Ag2TeO5 (Cc, no. 9), at 300 K | r2SCAN | median free path (heat carriers): 4.2 nm | median speed (heat carriers): 1.9 km/s | median lifetime (heat carriers): 2.8 ps
SnSr2O4 (P42/ncm, no. 138), at 300 K | r2SCAN | median free path (heat carriers): 4.9 nm | median speed (heat carriers): 2.7 km/s | median lifetime (heat carriers): 2.6 ps